Sc2Sr2O5 in C2/m, Mg replacing Sc (Mg_Sc); derived from HSE06, and from the study of a defect (r2SCAN, against HSE06's band edges); ΔE between dopant acceptor level EA and nearest band edge 1.06 eV